Computed values

According to r²SCAN, SrAgSi (space group P63/mmc) (on the lattice of SrCuSi) (remark: without LO-TO splitting) has a maximum zone-center phonon frequency (no LO-TO splitting) of 380 cm⁻¹.
At the r²SCAN level, ordered Cs₀.₅K₀.₅MgSb₀.₂₅As₀.₇₅ (space group I4mm) (+0.75% isotropic strain within the (001) plane) (remark: without LO-TO splitting) shows a maximum zone-center phonon frequency (no LO-TO splitting) of 309 cm⁻¹.
According to LDA, Lu3Zr (space group Pm-3m) (remark: without LO-TO splitting) has a maximum zone-center phonon frequency (no LO-TO splitting) of 136 cm⁻¹.
At the r²SCAN level, ZnTeO4 (space group P2/c) (remark: without LO-TO splitting) shows a maximum zone-center phonon frequency (no LO-TO splitting) of 787 cm⁻¹.
According to MACE-MPA-0 (machine-learned potential), NbRhCu4 (space group F-43m) (remark: without LO-TO splitting) has a maximum zone-center phonon frequency (no LO-TO splitting) of 323 cm⁻¹.
According to GGA-PBEsol, Cr3FeAl4 (space group P4/mmm) (remark: not the ground state; without LO-TO splitting) has a maximum zone-center phonon frequency (no LO-TO splitting) of 354 cm⁻¹.
According to GFN1-xTB (tight binding), CV₂ (space group P3̄m1) (uniaxial ε_[0001] = +3%, ε_⊥ = 0) (remark: without LO-TO splitting) has a maximum zone-center phonon frequency (no LO-TO splitting) of 404 cm⁻¹.
At the r²SCAN+D3(BJ) level, TiZrSnS₆ (space group Cm) (-1.6% isotropic strain within the (001) plane) (remark: without LO-TO splitting) shows a maximum zone-center phonon frequency (no LO-TO splitting) of 367 cm⁻¹.
According to GGA-PBEsol, KAlSi (space group P6̄m2) (remark: without LO-TO splitting) has a maximum zone-center phonon frequency (no LO-TO splitting) of 444 cm⁻¹.
According to r²SCAN, A15 V₃Ir (uniaxial ε_[001] = +3%, ε_⊥ = 0) (remark: without LO-TO splitting) has a maximum zone-center phonon frequency (no LO-TO splitting) of 333 cm⁻¹.
According to HSE06, TiNbNi₂Zn₂ (space group P3̄m1) (remark: without LO-TO splitting) has a maximum zone-center phonon frequency (no LO-TO splitting) of 311 cm⁻¹.
At the r²SCAN level, barium metatantalate (BaTa₂O₆) (space group P3̄1m) (remark: without LO-TO splitting) shows a maximum zone-center phonon frequency (no LO-TO splitting) of 774 cm⁻¹.
At the GGA-PBEsol level, Cs₂SrCdCl₆ (space group Fm3̄m) (+0.8% isotropic strain within the (110) plane) (remark: without LO-TO splitting) shows a maximum zone-center phonon frequency (no LO-TO splitting) of 279 cm⁻¹.
At the MACE-MPA-0 (machine-learned potential) level, Hf₂ZrGa₃ (space group Cmmm) (+2.25% (001) biaxial strain, out-of-plane dimension fixed) (remark: without LO-TO splitting) shows a maximum zone-center phonon frequency (no LO-TO splitting) of 164 cm⁻¹.
At the PET-OMat-S (machine-learned potential) level, MgMoO4 (space group P21/c) (remark: doubtful; without LO-TO splitting) shows a maximum zone-center phonon frequency (no LO-TO splitting) of 946 cm⁻¹.
According to GGA-PBEsol, Zr2MnVPt4 (space group Cmmm) (remark: doubtful; without LO-TO splitting) has a maximum zone-center phonon frequency (no LO-TO splitting) of 251 cm⁻¹.
According to GGA-PBEsol, Cs₂Al₂Sb₂S (space group C2/m) (remark: without LO-TO splitting) has a maximum zone-center phonon frequency (no LO-TO splitting) of 384 cm⁻¹.
At the GGA-PBEsol level, Na₂NiO₂ (space group P3̄m1) (remark: without LO-TO splitting) shows a maximum zone-center phonon frequency (no LO-TO splitting) of 440 cm⁻¹.
According to MACE-MPA-0 (machine-learned potential), Pb₂HfO₄ (space group P4₂/mbc) (remark: without LO-TO splitting) has a maximum zone-center phonon frequency (no LO-TO splitting) of 606 cm⁻¹.
According to r²SCAN, Al₃NPAs (space group P3m1) (remark: without LO-TO splitting) has a maximum zone-center phonon frequency (no LO-TO splitting) of 691 cm⁻¹.
At the r²SCAN level, In₆P₄SbAs (space group Cm) (+1.5% isotropic strain within the (010) plane) (remark: without LO-TO splitting) shows a maximum zone-center phonon frequency (no LO-TO splitting) of 311 cm⁻¹.
According to SevenNet-l3i5+D3(BJ) (machine-learned potential), AsOF (space group P-1) (at 8 GPa) (remark: without LO-TO splitting) has a maximum zone-center phonon frequency (no LO-TO splitting) of 694 cm⁻¹.
According to GGA-PBEsol, RbWF6 (space group R-3) (remark: without LO-TO splitting) has a maximum zone-center phonon frequency (no LO-TO splitting) of 677 cm⁻¹.
At the MACE-MPA-0 (machine-learned potential) level, SrNi2As2 (space group I4/mmm) (remark: without LO-TO splitting) shows a maximum zone-center phonon frequency (no LO-TO splitting) of 193 cm⁻¹.